PBEsol run on W5TiTa4 (P4/mmm, No. 123) finished: bulk modulus = 251 GPa
HSE06 run on ZnCuTiMg (F-43m, No. 216), at 20 GPa (remark: without LO-TO splitting) finished: highest zone-center phonon frequency = 354 cm-1
HSE06 run on Ruddlesden–Popper Cd2Cs3Cl7 (remark: without LO-TO splitting) finished: highest zone-center phonon frequency = 219 cm-1
r²SCAN run on double perovskite Ba2ScTaO6 (Fm-3m) (remark: without LO-TO splitting) finished: highest zone-center phonon frequency = 813 cm-1
PBEsol+U run on Cs5AgO2Te (P4/mmm) finished: volume = 37.8 Å³/atom
PBEsol run on half-Heusler IrNbGe (F-43m, No. 216) finished: lowest optical phonon at the zone centre (negative if imaginary) = 200.1 cm⁻¹, birefringence (extraordinary less ordinary index) = 0.000
HSE06 run on InTiHf3 (Imm2, No. 44) finished: formation energy = -0.08 eV/atom
HSE06 run on Na2CsSbO4 (I-42m, No. 121) finished: calculated band gap = 4.26 eV
PBEsol run on PdBaF6 (Fm-3m, No. 225) finished: shear modulus (Hill average) = 14.80 GPa, Young's modulus (Hill average) = 39.95 GPa, elastic constant C11 = 110.4 GPa, elastic constant C12 = 11.22 GPa, elastic constant C44 = 4.50 GPa
r²SCAN run on hexagonal MoP, +0.5% biaxial strain in the (0001) plane finished: resistivity times mean free path, ρλ (in the basal plane) = 13.00 10⁻¹⁶ Ω m², resistivity times mean free path, ρλ (along c) = 9.292 10⁻¹⁶ Ω m², energy relative to the unstrained cell = 0.925 meV/atom, mean in-plane stress, positive in tension = 1.972 GPa
LDA run on AlInScN3 (P3m1, No. 156) finished: volume = 10.5 Å³/atom
PBEsol run on Al4PAs3 (Pmm2, No. 25) (remark: without LO-TO splitting) finished: highest zone-center phonon frequency = 413 cm-1
HLE16 run on PtK2Se2 (Immm, No. 71) finished: mean electronic relative permittivity = 5.033, long-wavelength refractive index (mean over directions) = 2.244
rMS-RPBEl run on TaNbCN (Imm2) finished: volume = 11.1 Å³/atom
LDA run on Pb3SnS4 (R-3m) (remark: doubtful: the gap is so narrow that the bands may be crossed or inverted) finished: calculated band gap = 0.05 eV
PET-OMat-S (machine-learned potential) run on AgKSe (Cmcm, No. 63) finished: lowest optical phonon at the zone centre (negative if imaginary) = 40.47 cm⁻¹